Calculated properties

Zr9Sn4N6 (R-3m), (0001) surface by r2SCAN -> r2SCAN E$_{ads}$(H$_2$O, molecular) -0.11 eV